DFT results

[r2SCAN meta-GGA] normal In-O bond near the interface of a-Al2O3 on a-In3GaZn2O8, 1.7 Å into the amorphous In3GaZn2O8 from interface 1, total charge 0, reaction: among the atoms of In-O + HF, a step that breaks In-O, Zn-O, O-Al and O-H and forms Ga-F, In-O, In-O and O-H (remark: one path at one site in one model; a more direct path may be much lower; not checked against measurements): transition-state energy relative to the isolated neutral site and gas-phase HF = 0.72 eV
[RPBE] pristine In–O bond near the a-SiO2/a-InGaZnO4 interface (structural model 2), 0.4 Å into the amorphous SiO2 from interface 1, total charge 0, reaction: In-O + HF → In-F + H-O (remark: one path at one site in one model; the bonds that change differ from those named; no saddle lies above both ends; not checked against measurements): transition-state energy relative to the isolated neutral site and gas-phase HF = 1.66 eV